Computed values

compound, space group, case, method, ionization potential [eV]
akimotoite (MgSiO₃), -, "(0001) surface plane, 9.1 Å slab", DFT (r2SCAN), 5.2
AlGaSb₂(010), Pmc2₁, 7.5 Å slab, DFT (r2SCAN), 4.9
GeSiO4, I41md, "(110) surface, 8.6 Å film", PBEsol+D3(BJ), 8.3
HgP₄(010), P2₁/c, 15.6 Å slab, DFT (LDA), 5.1